crystal, case, functional, remark, deformation energy of the surface [eV], deformation energy of the adsorbate [eV], interaction energy of the deformed adsorbate and surface [eV], nonlocal dispersion term of the adsorption energy [eV], zero-point energy change on adsorption [eV], highest harmonic wavenumber of the adsorbate [cm-1]
"adsorbed SOCl2 on TMS-capped α-cristobalite SiO2(101), 2.4 O-TMS/nm² and 2.4 OH/nm²", "adsorbed without dissociation, 0.61/nm²", r2SCAN+rVV10, "distant slab atoms move, so it may depend on the cell's size; one of several forms of this termination; at best metastable, as a reacted form is lower in r2SCAN+rVV10", 0.18, 0.01, -0.70, -0.38, 0.02, 1232